Calculated properties

Task: estimate the rev-vdW-DF2//r²SCAN+rVV10 result for methoxo(methyl)bis(methylcyclopentadienyl)hafnium adsorbed on amorphous HfO2 with 6.7 OH per nm² (1.19 nm² cell) (remark: not checked against measurements; one patch of a glass that a learned potential made).
Answer: molecular E_ads, negative for exothermic adsorption -1.31 eV

Task: estimate the ωB97M-V/SMD//B3LYP-D4 result for the breaking of the silicon-silicon bond in Si(SiH3)3-SiH3 (a molecular model of silicon) by the OH⁻ ion in water (3 more waters included explicitly, 1 mol dm⁻³ etchant, proceeds directly with no adduct) (remark: this method missed its lab check; the change with temperature is unreliable).
Answer: maximum Gibbs energy rise from the reactants or any minimum to a later transition state at 80 °C 75.6 kJ/mol and common logarithm of the transition-state theory (TST) rate per bond per second in 1 molar etchant at 80 °C 1.7

Task: estimate the r²SCAN-D4//ωB97X-D3(BJ) result for the gas-phase dissociative ionization e⁻ + TeH(iPr) → Te(iPr)⁺ + H + 2 e⁻ (remark: not checked against measurements).
Answer: thermochemical threshold at 0 K 10.69 eV

Q: What does DFT-LDA give for rutile-phase TiO2 containing 2 Sc in place of Ti and 1 vacant O site per 8 formula units (Imm2 configuration, lowest in energy of those found, (001) film with biaxial strain η = -2%, axes in the ideal rutile setting, b ≥ a) (remark: not checked against measurements; undoped rutile TiO2 comes out much too soft; includes local shifts around the defects)?
A: The mean Ti polar displacement ⟨ua⟩ is 0.043 Å, the avg. Ti polar shift ∥ b is 0.043 Å, the average polar shift of Ti in the c direction is 0.000 Å and the ionic polarization P_ion (nominal charges) is 6.1 μC cm⁻².

Task: estimate the PBE0-D3(BJ)//ωB97X-D3(BJ) result for the gas-phase dissociative electron attachment e⁻ + HNEtMe → NHEt⁻ + CH3 (parent molecule: ethylmethylamine) (remark: not checked against measurements).
Answer: thermochemical threshold at 0 K 2.92 eV

Q: What does dielectric-dependent range-separated hybrid r²SCAN give for substitutional defect Ge_S in an unsupported 1T-SnS2 sheet one monolayer thick (remark: the same atoms are lower as another defect; one charge is never the lowest in HSE06 (negative U); such values missed their lab check)?
A: The (2+/+) defect level above the top of the valence band is 1.71 eV, the (2+/+) defect level below the bottom of the conduction band is 1.88 eV, the (+2/+1) transition level referenced to vacuum is -6.32 eV, the (+/0) defect level above the top of the valence band is 1.48 eV, the (+/0) defect level below the bottom of the conduction band is 2.10 eV and the (+1/0) transition level referenced to vacuum is -6.54 eV.

Task: estimate the ωB97M-V//r²SCAN+rVV10 result for SnCl4 adsorbed on amorphous SiO2 with 4.1 OH per nm² (1.45 nm² cell) (remark: not checked against measurements; one patch of a glass that a learned potential made; the slab has a lower form).
Answer: molecular E_ads, negative for exothermic adsorption -0.75 eV

Q: What does r²SCAN+rVV10 give for the reaction 1/2 H2(g) → H(surface) on initially clean Ni(110) after adsorption of 11.8 H atoms per nm² (0.68 nm² surface cell) (remark: this method missed its lab check; its electronic state is in doubt)?
A: The mean ΔE_rxn from zero up to this coverage is -0.51 eV and the ΔEr averaged over the coverage interval starting at 8.8 nm⁻² and ending at this coverage is -0.52 eV.

Task: estimate the ωB97M-V//ωB97X-D3(BJ) result for gaseous InBr3(NCMe) (name: (acetonitrile)tribromoindium).
Answer: In 5s weight in the excess-electron MO of the fragmented anion 37 %, Br 4p weight in the excess-electron MO of the fragmented anion 36 %, In 5p weight in the excess-electron MO of the fragmented anion 21 %, proportion of the fragmented anion's extra-electron orbital not accounted for by shells occupied in the isolated atoms 6 % and root-mean-square radius of the orbital occupied by the excess electron in the dissociated anion 2.3 Å

Task: estimate the HSE06-D3(BJ)//r²SCAN+rVV10 result for the etch step (*N)2(*NH)Si(OCH3) + H2O(g) → (*N)2Si(OCH3)(OH)···*NH2 (H2O adding across the Si-N back bond (to *NH)) on β-Si3N4(0001) surface with 6.0 NH2 groups and 6.0 NH groups per nm² (1.50 nm² surface cell) (remark: not checked against measurements).
Answer: adsorption energy ΔE_ads of the unreacted species (more negative = more strongly bound) -0.48 eV and product energy relative to the separated reactants 0.92 eV

Q: What does transition-state theory on r²SCAN+rVV10 give for HfCl4 adsorbed on a full inhibitor layer of butanal (bound by butanal → C4H7O* + ½ H2; 5.9 per nm²) on pristine Mo(110) (1.54 nm² supercell) (remark: not checked against measurements; with estimated vibrations)?
A: The Arrhenius activation energy of molecular desorption at 250 °C is 0.39 eV, the log₁₀ of the Arrhenius prefactor for desorption of the intact molecule, in s⁻¹, at 250 °C is 16.5, the log10 of the rate coefficient for molecular desorption in s⁻¹ at 150 °C is 11.8 and the log10 of the rate coefficient for molecular desorption in s⁻¹ at 250 °C is 12.7.

Task: estimate the r²SCAN+rVV10//rev-vdW-DF2 result for the reaction H2* + O* → OH* + H* on Mo/N-terminated β-Mo2N(001) (remark: not checked against measurements).
Answer: ΔrE for separately adsorbed species 0.01 eV

Task: estimate the binary-encounter-Bethe (BEB) theory on Hartree-Fock orbitals with an ωB97M-V threshold result for gaseous TeCl(NEtMe) (name: chloro(ethylmethylamido)tellurium) (remark: not checked against measurements).
Answer: σ_ion (total, electron impact, 70 eV) 18.0 Å², σ_ion (total, electron impact, 100 eV) 17.3 Å², σ_ion (total, electron impact, 200 eV) 13.4 Å², σ_ion (total, electron impact, 500 eV) 7.68 Å² and σ_ion (total, electron impact, 1000 eV) 4.62 Å²

Q: What does r²SCAN on r²SCAN+rVV10 geometries give for an O atom (in C2H5O2; bonded to H and C) of reacted acetic acid (turned into C2H5O2 (with H from the slab, on Si)) on Si(111) slab with every first-layer Si singly terminated by H (coverage 0.87 × 10¹⁴ cm⁻²) (remark: other products may be lower)?
A: The net Bader charge of the oxygen atom in the ground state is -1.19 e, the Bader charge of O with the core hole (hole charge included) is -0.90 e and the number of electrons gained by the adsorbate on core-hole formation from Bader analysis, which overestimates the charge transfer is 0.13.

Q: What does r²SCAN give for two CsCl-type NiAl(110) electrodes joined by 6.9 C atoms per nm² (written bottom/top, parallel close-packed rows) (remark: this method missed its lab check; an idealized interface; a lower structure may exist)?
A: The lowest work of separation over all cuts is 2.63 J/m2.

Task: estimate the harmonic transition-state theory on optB88-vdW//rev-vdW-DF2 result for the reaction MoOI4* → MoI4* + O* on Si-terminated tetragonal MoSi2(112) (remark: the same calculation in rev-vdW-DF2 missed its lab check on barriers; the surface itself rearranges; an earlier saddle may be higher).
Answer: base-10 logarithm of the forward reaction rate constant in s⁻¹ at 200 °C 9.6, base-10 logarithm of the forward reaction rate constant in s⁻¹ at 300 °C 10.1 and base-10 logarithm of the forward reaction rate constant in s⁻¹ at 400 °C 10.4